Simulation summary

formula  symmetry  case  method  remark  result  lab value
triclinic Sr4Ca6Pd3Ir  P1, #1  -  DFT (r2SCAN)  -  ρ_calc 4.104 g/cm³; average nearest-neighbor distance 2.989 angstrom; lattice constant a 6.714 angstrom; length of lattice vector b 8.443 angstrom; c-axis lattice parameter 8.945 angstrom; average distance between Ir and its 9 nearest neighbours 3.216 angstrom  -
tetragonal Ni3O4  I4_1/amd, #141  B dopant on an O site (B_O), sublattice concentration 1/16  DFT (r2SCAN)  -  average DOS within approximately ±0.4 eV of the Fermi level 0.238 states/eV per atom; degree of spin polarisation around EF 11.42 %; net magnetic moment of the simulation cell (spin only) 21 Bohr magnetons; maximum site-projected spin moment 1.835 Bohr magnetons  -
tetragonal Mg4Co3IrSn4  I-42m, #121  -  DFT (r2SCAN)  doubtful: the cell isn't fully relaxed  magnetization M 0.2 μB per atom  -
rhombohedral ordered AlAs0.5Sb0.5 (010) surface  R-3m, #166  film thickness 3.8 Å  DFT (PBEsol)  -  average nearest-neighbor distance 2.488 angstrom; film thickness t from the outermost nuclear positions 2.715 angstrom; shortest interatomic distance 2.438 angstrom  -
Zr5CoSb3  P63/mcm  Ir substituting for Co, 1 in 4  DFT (PBEsol)  -  energy of substitution -0.5 eV  -
cubic Ta3Ru  Fm-3m, #225  Ag dopant on a Ru site (Ag_Ru), sublattice concentration 1/8  vdW-DF3-opt1  -  average DOS within approximately ±0.4 eV of the Fermi level 0.663 states/eV per atom  -
cubic BaPt4In  F-43m, #216  neutral Pt vacancy (V_Pt), 24-site supercell  optB88-vdW  -  average DOS within approximately ±0.4 eV of the Fermi level 0.429 states/eV per atom  -
monoclinic Cd5B3O9Cl  Cm, #8  -  DD-r²SCANH  -  theoretical widest gap in the density of states around EF 4.914 eV; theoretical occupied-unoccupied gap 4.914 eV  -
cubic ordered K1.75Li0.25O  P-43m, #215  -  DFT (r2SCAN)  -  directional harmonic mean hole mass ⟨1/mh*⟩⁻¹ 4.102 mₑ  -
cubic SrTiF6  Fm-3m, #225  -  DFT (PBEsol)  -  arithmetic mean of the Voigt and Reuss shear moduli 19.97 GPa; VRH-averaged elastic modulus E 53.19 GPa; C11 137.7 GPa; C12 10.18 GPa; C44 6.69 GPa  -
orthorhombic Ti5As2S (100) surface  Pbam, #55  film thickness 10.2 Å  hybrid DFT (HSE06)  -  theoretical Eg 0.0 eV  -
tetragonal ordered Hf0.5Zr2.5Ru2 (110) surface  P4/mmm, #123  film thickness 9.1 Å  r²SCAN+SOC  doubtful: it includes the strain energy of another functional's geometry  E_surf 2.0 J m⁻²  -
MgRh6Si4  P-6m2  As substituting for Si (9-fold site), 1 in 12  DFT (r2SCAN)  -  lattice constant a 7.016 angstrom; c-axis lattice parameter 3.644 angstrom; mean dopant–neighbour distance over the 9 closest atoms 2.510 angstrom; per-atom volume change ΔV/V0 0.703 %  -
BaHBr2  P2/m  -  DFT (PBEsol)  -  heat of formation -1.8 eV atom⁻¹  -
cherepanovite (RhAs)  -  (100) facet, film thickness 8.4 Å  TM  -  theoretical Eg 0.0 eV  bulk RhAs (B31, Pnma): band gap = 0 eV (a metal, no gap)
Ga7P5Sb2  Cm  Sn substituting for Ga (site 3 of 7), 1 in 21  vdW-DF3-opt2  doubtful: it includes the strain energy of another functional's geometry  energy of substitution 1.2 eV  -
monoclinic CoCu2Al4 (001) surface  C2/m, #12  film thickness 8.0 Å  HISS  -  theoretical Eg 0.0 eV  -
trigonal CuZnTe2 (11-20) surface  P3m1, #156  film thickness 6.2 Å  SevenNet-0 (machine-learned potential)  -  E_surf 0.2 J m⁻²  -
Li2PbGeS3Se  Cm  (010) surface, 18.4 Å film  HSE03  -  theoretical Eg 2.6 eV  -
Hf4NbN4  I4/m  (001) surface, 6.8 Å film  hybrid DFT (HSE06)  -  theoretical Eg 0.0 eV  -
rhombohedral BaThSb2  R-3m, #166  -  DFT (PBEsol)  -  mean atomic volume 36 Å^3/atom  -
monoclinic Hf3NiSi3  C2/m, #12  Ge dopant on a Si site (Ge_Si) (next to 7 Hf, 1 Ni and 1 Si), sublattice concentration 1/18  optB86b-vdW  -  average DOS within approximately ±0.4 eV of the Fermi level 0.446 states/eV per atom  -
orthorhombic SrAg2In5 (010) surface  Immm, #71  film thickness 12.2 Å  hybrid DFT (HSE06)  -  theoretical Eg 0.0 eV  -
orthorhombic CdZn2STe2  C222, #21  neutral Cd on the Zn site (Cd_Zn), 24-site supercell, all Δμ = 0 relative to the elemental phases  DFT (PBEsol)  -  E_form 0.0 eV  -